Calculated properties

With r2SCAN with HSE06 band edges, we obtain for Zr<sub>Al</sub> in zinc-blende AlP (remark: a further charge may be stable; this method missed its lab check) a q<sub>max</sub> (stable charge states) of 1 e and a minimum stable charge state of 0.00 e. With HSE06-D3//r2SCAN+rVV10, we obtain for O<sub>2</sub> on clean GaAs(110) (0.74 intact molecules per nm²) (remark: the same calculation in r2SCAN+rVV10 missed its lab check; a bond of the surface opens) an adsorption energy, defined as E(adsorbate/surface) − E(surface) − E(free adsorbate) of -0.58 eV. With rev-vdW-DF2, we obtain for AlCl2I* → AlCl2* + I* on the Al-terminated θ-CuAl2(001) surface (remark: this method missed its lab check) a barrier height from the adsorbed reactant to the transition state of 0.29 eV and a saddle-point energy with respect to the gaseous reactant of -1.70 eV. Calculations on a free-standing 0.56 nm diameter [100] nanowire of NiAl (Pm-3m) (6 atoms per repeat, as Al3Ni3) with DFT-r2SCAN (remark: this method missed its lab check on elements' work functions; magnetic here, unlike the bulk, perhaps spuriously) yield a Φ of 4.36 eV. With HSE06 on r2SCAN geometries, we obtain for an O atom (neighbours Ga at 2.06 Å (which has 4 O), In at 2.09 Å (4 O), In at 2.20 Å (6 O), In at 2.63 Å (6 O); 2.82 Å from the defect) at an O vacancy (charge +1; the missing O was bonded to 3 In and 1 Ga; nearest metals Ga at 1.7 Å, In at 1.9 Å, In at 2.4 Å, In at 3.2 Å and Ga at 3.4 Å) in amorphous oxide of In and Ga in the atomic ratio 3:1 (remark: not checked against measurements; a learned potential made the glass; it may ionize in a larger cell; this form is never the stable one in HSE06) an isotropic component of the ¹⁷O hyperfine tensor of -133 MHz, a smallest-magnitude principal value of the ¹⁷O hyperfine tensor of -120 MHz, a principal ¹⁷O HFCC (middle in magnitude) of -120 MHz and a principal value of A(¹⁷O) with the largest magnitude of -159 MHz. Calculations on an O atom (neighbours Zn at 1.93 Å (which has 4 O), Ga at 1.96 Å (4 O), In at 2.14 Å (5 O), In at 2.58 Å (6 O); 2.04 Å from the defect) at an O vacancy holding one H (charge -1; as H on metal; the missing O was bonded to 1 In, 2 Ga and 1 Zn; nearest metals Ga at 1.8 Å, In at 2.0 Å, In at 2.2 Å, Zn at 2.5 Å and In at 3.2 Å) in non-crystalline In–Ga–Zn oxide with [In]:[Ga]:[Zn] = 1:2:1 with LAK on r2SCAN geometries (remark: such values missed their lab check; a learned potential made the glass; the structure isn't a minimum in HSE06; metals trap two of the electrons, and in HSE06 such forms are almost never as stable as charge +1) yield a C_Q (e²qQ/h) of ¹⁷O of 3.41 MHz and an electric field gradient asymmetry parameter of 0.70. With ωB97X-D3(BJ), we obtain for gaseous AlH2(nBu)⁺ (doublet, cation of: butyldihydridoaluminium) an Al partial atomic charge (Hirshfeld) of 0.60 e, a stockholder (Hirshfeld) charge on each H atom attached solely to the central Al of -0.11 e, a Hirshfeld charge on the butyl ligand of 0.61 e, an Al Hirshfeld spin population of 0.16, a Hirshfeld spin population per terminal H on the central Al of 0.03 and a Hirshfeld spin population on the butyl ligand of 0.77. Calculations on substitutional Ti at a top-layer Si site of the Si-terminated TaSi<sub>2</sub>(10-12) surface with r2SCAN+rVV10 on rescaled rev-vdW-DF2 geometries (remark: the same calculation in rev-vdW-DF2 missed its lab check on pure metals) yield a substitution energy of Ti for Si relative to bulk Ti and bulk Si of 1.27 eV and an E<sub>seg</sub> (vs. equivalent site 4.2 Å deep, negative when this site is preferred) of 0.34 eV. With rev-vdW-DF2, we obtain for an ordered monolayer of the amine C6H7N (R-NH2 → RNH2*, R = phenyl) on bare Mo(110) (3.58 molecules per nm², 1 per cell) (remark: this kind of calculation missed its lab check; such tilts were far too large) a polar angle of the tail axis measured from the substrate normal of 63 deg. Calculations on gaseous Sn(NH2)3 (name: triamidotin) with ωB97X-D3(BJ) yield a Sn partial atomic charge (Hirshfeld) of 0.47 e, a Hirshfeld partial charge of each amido group of -0.16 e, a Sn Hirshfeld spin population of 0.55 and a net Hirshfeld spin per NH2 fragment of 0.15. With B3LYP-D4/C-PCM, we obtain for the aqueous cleavage of the Si-O bond of Si(CH3)3-OSiH3 (a cluster model of a low-k organosilicate) by water (helped by H2SO4) (3 further explicit waters, etchant at 1 mol/L, its parts already together, associative path) (remark: this method missed its lab check) a Gibbs free energy rise ΔG (25 °C, between the two barrier-defining points of ωB97M-V) of 95.9 kJ mol⁻¹. Calculations on the vapor-phase elimination of atomic F from IrH<sub>2</sub>F<sub>2</sub> to give IrH<sub>2</sub>F with B2GP-PLYP-D3(BJ)//ωB97X-D3(BJ) (remark: not checked against measurements) yield a bond strength (BDE, 0 K) of 4.11 eV. With r2SCAN + T-matrix and Boltzmann transport, we obtain for Ta<sub>i</sub> in AlN (charge state +5, free-carrier scattering neglected, directionally averaged) (remark: this method missed its lab check on dopants that give free carriers; the defect's scattering is probably a little low) a n<sub>defect</sub> for a 10% reduction in κ<sub>L</sub> at 300 K of 1.3e+18 cm^-3 and a n<sub>defect</sub> for a 50% reduction in κ<sub>L</sub> at 300 K of 1.8e+19 cm^-3. With RPBE ΔSCF on r2SCAN+rVV10 geometries, we obtain for an F atom (bonded to 3 Ru of the surface) of adsorbed atomic F on bare (0001)-oriented ruthenium surface (adsorption density 0.99 nm⁻²) (remark: its lab check passed, but had no case like this) a binding energy of the F 1s photoemission line (zero at the Fermi level, calibrated using one measured line) of 683.18 eV. Calculations on an isolated pair of neutral Ga and Rb atoms (lowest electronic state found, spin-unrestricted) with scalar-relativistic r2SCAN yield a net unpaired electron count at an internuclear distance of 1.2 Å of 2, a net unpaired electron count at an internuclear distance of 1.3 Å of 2, a net unpaired electron count at an internuclear distance of 1.4 Å of 2, a net unpaired electron count at an internuclear distance of 1.5 Å of 2, a net unpaired electron count at an internuclear distance of 1.6 Å of 2 and a net unpaired electron count at an internuclear distance of 1.8 Å of 2. With rev-vdW-DF2, we obtain for the sublimation 1/3 Ga3(C6H14Sb)3(Me)6(s) → GaC8H20Sb(g) (C6H14Sb has SMILES C[CH](C)[Sb-][CH](C)C) (molecular crystal, space group P21/c, 4 formula units per primitive cell) (remark: this method missed its lab check on differences between like compounds; this functional's sublimation energies depend on the pseudopotentials) a sublimation energy excluding zero-point and thermal contributions of 142.7 kJ mol⁻¹ and an approximate solid-to-gas enthalpy change at 298 K (static energy change − 2RT) of 137.8 kJ mol⁻¹. Calculations on the gas-phase reaction ZnMe(OiPr) → ZnMe(OH) + propene with ωB97M-V//PBE0-D3(BJ) (remark: not checked against measurements) yield a ΔH‡ (298 K), one step of 254.0 kJ mol⁻¹, a G<sub>TS</sub> − G<sub>reactants</sub> at 298 K and 1 bar, single step of 250 kJ mol⁻¹, a G<sub>TS</sub> − G<sub>reactants</sub> at 500 K and 1 bar, single step of 248 kJ mol⁻¹ and a G<sub>TS</sub> − G<sub>reactants</sub> at 700 K and 1 bar, single step of 245 kJ mol⁻¹. With optB88-vdW//r2SCAN+rVV10, we obtain for a full inhibitor layer of (tert-butyl)(dimethylamino)dimethylsilane (bound by SiMe2(tBu)(NMe2) + H* → SiC6H15* + C2H7N) on amorphous SiO<sub>2</sub> film surface with an areal OH density of 4.1/nm² (in-plane cell area 1.45 nm², areal density of 2.1 molecules/nm²) (remark: r2SCAN+rVV10 missed its lab check on layers' densities and losses; one patch of a glass that a learned potential made; the slab has a lower form) a mean ΔE<sub>rxn</sub> per molecule of -1.14 eV and a reaction energy of re-inserting the least stable molecule into the layer of -0.95 eV. Calculations on gaseous TeS2 (name: tellurium disulfide) with ωB97M-V without VV10//ωB97X-D3(BJ) (remark: not checked against measurements) yield a static isotropic electronic polarizability α<sub>iso</sub> of 13.3 Å3. With rev-vdW-DF2, we obtain for an adlayer of Me-amd on Si-terminated MnP-type RhSi(011) (axes b < a < c) (1.58 nm² cell, Me-amd: N,N'-dimethylacetamidinate) (remark: a forced packing, past saturation) a work function Φ at 5.1 nm⁻² of 4.79 eV and a mean Bader charge per adsorbate at 5.1 per nm² of -0.73 e. Calculations on the (Mg<sub>Ga</sub>–B<sub>Ga</sub>) defect complex in GaN (charge -1, C1 symmetry, local vibrational mode: the 3rd highest of 8) with DFT-r2SCAN (remark: may lie within the host's longitudinal optical band) yield a mode kinetic energy fraction on the defect B of 0.26, a fraction of the mode's kinetic energy on one N atom 1.71 Å from the defect B atom of 0.12, a fraction of the mode's kinetic energy on one N atom 1.69 Å from the defect B atom of 0.10, a squared amplitude of the normalized mass-weighted eigenvector on a nearby N atom (larger value of 2 such atoms) of 0.09, a fraction of the mode's kinetic energy on one N atom 1.59 Å from the defect B atom of 0.07 and a normalised kinetic energy distribution (KED) weight of the N atom contributing less to the mode out of 2 nearby of 0.03. Calculations on tetragonal P42/nmc ZrO<sub>2</sub> with In and Nb substituting 12.5% and 12.5% of the cations, respectively (0 GPa, Zr<sub>24</sub>In<sub>4</sub>Nb<sub>4</sub>O<sub>64</sub> quasirandom supercell, single configuration) with r2SCAN+rVV10 yield a mean Bader charge on In atoms of 2.03 e, a mean Bader charge on Zr atoms of 2.70 e, a mean Bader charge on Nb atoms of 2.85 e and a mean Bader charge on O atoms of -1.32 e. Calculations on the reaction in water of the HF<sub>2</sub>⁻ anion with the silicon nitride model compound Si(NH<sub>2</sub>)<sub>2</sub>F-NHSiH<sub>3</sub> to break the Si–N bond (3 additional explicit water molecules, 1 M etchant, associative mechanism) with ωB97M-V/C-PCM//B3LYP-D4 (remark: this method missed its lab check) yield a free energy of adduct intermediate IM3 with respect to the isolated reactants at 25 °C of 16.0 kJ mol⁻¹, a ΔG(TS4) vs. separated reactants (H transfer, 25 °C) of 25.7 kJ mol⁻¹, a Gibbs free energy of the fourth intermediate (adduct) relative to the separated reactants at 25 °C of 23.0 kJ mol⁻¹, a G<sub>rel</sub> of the 5th TS (Si-N bond scission, T = 25 °C, referenced to separated reactants) of 25.1 kJ mol⁻¹ and a ΔG(separated reactants → product complex) at 25 °C of -41.6 kJ mol⁻¹. Calculations on rock salt AlN with Sc on 33.3% of the cation sites (stress-free, one quasi-random Al32Sc16N48 cell) with HSE06 on r2SCAN+rVV10 geometries (remark: the same calculation in r2SCAN+rVV10 missed its lab check) yield a total energy difference with respect to the wurtzite phase of 49.7 meV per formula unit. Calculations on MoOCl4 adsorbed on pristine NiSi(010) in the Pnma setting, where b is the smallest lattice parameter (lateral cell area: 1.13 nm²) with r2SCAN+rVV10 (remark: the slab has a lower form) yield a shortest distance from the molecule's O to the surface's Si of 1.63 Å, a shortest distance from the molecule's Cl to the surface's Si of 2.22 Å, a shortest distance from the molecule's Cl to the surface's Ni of 2.28 Å, a maximum adsorption-induced Mo–O bond stretching in the molecule of 15 % and a q<sub>Bader</sub> of the adsorbed molecule of -1.97 e. With HSE06-D3//r2SCAN+rVV10, we obtain for AlMeCl2 adsorbed on Si(100)-(2×1), with one Cl on each dimer atom (coverage 0.85 per nm², reacted: split into AlCl3 (with Cl from the surface, unbound) and CH3 (on Si), 1 Al-C bond opened) (remark: not checked against measurements; counts from the monomer, though the vapour can be largely dimers; other products may be lower) a reaction energy for chemisorption from the gas, with reaction at the surface (negative = exothermic) of -1.09 eV. With rev-vdW-DF2, we obtain for Ta(CO)<sub>4</sub>* dissociation to Ta(CO)<sub>3</sub>* + CO* on Al<sub>3</sub>Ta(110)-Al (remark: this method puts whole depositions too far uphill) a reaction energy for separately adsorbed reactants and products of 0.18 eV. With rev-vdW-DF2, we obtain for the reaction Ti(CH3)* + H* → Ti* + CH4* on Si-terminated C54-TiSi2(111) (remark: this method puts whole depositions too far uphill) a reaction energy for separately adsorbed reactants and products of -0.01 eV. Calculations on Al<sub>3</sub>Sc(111)/SiO<sub>2</sub>(0001) coincidence interface (α-quartz, O-terminated), Si on Sc site (areal solute density 1/0.87 nm⁻², commensurate 3:4 surface cells, θ = 30°, ε(SiO<sub>2</sub>) = 1.7%, 1.7%) with DFT-PBEsol (remark: the same calculation in r2SCAN missed its lab check; an idealized interface, with no sites tried inside the SiO2; the partner has distorted; a lower structure may exist; the conductor would break within itself first; the fracture surfaces are metastable; the bare oxygen-rich face may have a lower form) yield a solute-induced change in the work of separation per solute atom in the Rice-Wang model, solute on the Al<sub>3</sub>Sc side after fracture (negative = embrittling) of -0.40 eV. Calculations on a bilayer of α-In2Se3-type Ga2Se3 (fourfold side up) on α-In2Se3-type Ga2Se3 (fourfold side down) in AbBcA BaCcB stacking (sites lettered from the bottom, anions in capitals) with HSE06-D3(BJ) on r2SCAN+rVV10 geometries (remark: not checked against measurements) yield an electrostatic potential step Δφ across the slab (vacuum above minus below) of 31.5 mV. Calculations on the second transition state in the aqueous cleavage of the Ga-N bond of [Ga(OH)3-NH2]⁻ (a cluster model of GaN in an alkali) by HF with H3O⁺ (3 further explicit waters, etchant at 1 mol/L, its parts already together, a path on which the metal first binds the new group; at this point: Ga-N breaks) with ωB97M-V/SMD//B3LYP-D4 yield a Ga(central)–N(leaving) Wiberg index of 0.11, an IAO net charge q(Ga) of the central atom of 1.40 e and an IAO charge on the leaving N of -0.83 e. With DFT-r2SCAN, we obtain for an In atom (bonded to 5 O; 3.19 Å from the defect) at an O vacancy holding one H (charge +1; as H on metal; the missing O was bonded to 2 In and 1 Ga; nearest metals Ga at 1.7 Å, In at 2.2 Å, In at 2.3 Å, Zn at 2.7 Å and Zn at 3.5 Å) in non-crystalline In–Ga–Zn oxide with [In]:[Ga]:[Zn] = 4:2:3 (remark: such values missed their lab check, which had only other elements; a learned potential made the glass) an indium-115 quadrupolar coupling C_Q of 210 MHz and an electric field gradient asymmetry parameter of 0.38.